| Formula | Space group | System | Functional | Remark | Energy of formation [eV/atom] | lab value |
|---|---|---|---|---|---|---|
| Ti₂ReRu | Fm3̄m | - | PET-OMat-S (machine-learned potential) | - | -0.56 | - |
| Li2GaAlO4 | C2221 | - | MACE-MPA-0 (machine-learned potential) | - | -2.51 | - |
| Hg₃Zn₃Te₄Se₂ | Cm | - | PBEsol+D3(BJ) | doubtful: it includes the strain energy of another functional's geometry | -0.22 | - |
| PbSb₂Te₄ | R3̄m | - | rev-vdW-DF2 | - | -0.20 | - |
| Na₂RuO₃ | C2/m | - | PBEsol | doubtful: it includes the strain energy of another functional's geometry | -1.35 | - |
| palladium diarsenide | I4/mmm | two-dimensional (2D) nanosheet, 1 monolayer | PBE+D3(BJ) | - | 0.08 | - |
| antimony(III) sulfide | Pnma | - | LDA | doubtful: it includes the strain energy of another functional's geometry | -0.34 | formation enthalpy = -36 kcal/mol (298 K) |
| ordered WGe₀.₅Si₁.₅ | Amm2 | - | PBE | - | -0.21 | - |
| Fe₃Co₂Ni₃ | P4̄m2 | - | PBE | doubtful: it includes the strain energy of another functional's geometry | -0.02 | - |
| LaLuSc2Al4O12 | C2/m | - | r2SCAN | doubtful: it includes the strain energy of another functional's geometry | -3.46 | - |
| TaMn2Al | Fm-3m | - | PBEsol | - | -0.31 | - |
| ordered InP₀.₅Sb₀.₅ | R3m | - | PBEsol | - | -0.08 | - |